First-principles data

- Al₃BP₄ [P4̄3m, #215]: r2SCAN highest zone-centre vibration of the computed cell 573.1 cm⁻¹, energy of mixing from BP and AlP in the F-43m structure 171.8 meV/atom
- Sc₂TiSiO₇ [Cm, #8]: PBEsol highest zone-centre vibration of the computed cell 994.8 cm⁻¹, energy of mixing from Sc2Si2O7 and Sc2Ti2O7 in the C2/m structure 7.622 meV/atom